First-principles data

triclinic GdGa₁₈B₅N₂₄ (104̄) (P1, triclinic) | r2SCAN | E_surf 1.60 J/m^2
tetragonal ZrTiBi (112) (I4/mmm, tetragonal) | r2SCAN+rVV10 | E_vac − EF 3.79 eV
trigonal Si₅As₃H (P3̄m1, trigonal) | r2SCAN | cell volume per atom 22.3 Å^3/atom
orthorhombic BaPdSe (Cmcm, orthorhombic), neutral missing selenium atom | r2SCAN | change in total supercell magnetisation on introducing a vacancy 0.00 Bohr magnetons